Si: the Si(001) surface with 1 Cl, 2 F and 1 H added, structure b639f7 by PBEsol → energy from the start -2.78 eV